Simulation summary

Calculations on tin dioxide (Pbcn, No. 60) with r2SCAN+rVV10 yield a shear modulus of elasticity of 97 GPa and a Young's modulus (Y) of 249 GPa. In the lab, SnO2 (P42/mnm) shows a Young's modulus of 263 GPa (298 K). In the lab, SnO2 (rutile, P42/mnm) shows a shear modulus of 101.8 GPa. With r2SCAN+rVV10, we obtain for MgTe₅Zn₄ (I4̄, No. 82) a shear modulus of elasticity of 22 GPa and a Young's modulus (Y) of 57 GPa.